formula & symmetry & theory & mean Bader basin volume (Ti) [Å³] & mean Bader basin volume (Fe) [Å³] & mean Bader basin volume (Ir) [Å³] & mean Bader basin volume (Al) [Å³] \\
\hline
TiFeIrAl intermetallic & F-43m, #216 & r2SCAN & 8.6 & 14.1 & 24.9 & 5.0 \\